DFT results

With MACE-MPA-0 (machine-learned potential), we obtain for the V-Ni compound V3Ni2 [I4/mmm] an E_form of -0.14 eV per atom.